CH₃C(CH₃)O* → CH₃C(CH₂)O* + H* on Mo(110) by r2SCAN+rVV10//rev-vdW-DF2 (remark: not checked against measurements) => surface reaction energy ΔE, each adsorbate in its own cell -0.73 eV
the reaction Ir(MeCp)(cod)* → Ir(cyclo[C(CH2)CHCHCHCH])(cod)* + H* on Ir(211), cod: 1,5-cyclooctadiene by rev-vdW-DF2 (remark: this method puts whole depositions too far uphill) => surface reaction energy ΔE, each adsorbate in its own cell -1.01 eV
the gas-phase dissociation BF3(SMe2) → BF2(SMe2) + F by r2SCAN-D4//ωB97X-D3(BJ) (remark: not checked against measurements) => bond dissociation energy D_0 7.00 eV
bare Cu(111) surface, tetrakis(dimethylamido)zirconium adsorbed on a full inhibitor layer of acetic acid (bound by AcOH → C2H3O2* + ½ H2; 6.7 per nm²), less one molecule per cell,, 1.48 nm² supercell by rev-vdW-DF2//r2SCAN+rVV10 (remark: not checked against measurements) => E_ads of the molecule (negative = bound) -0.61 eV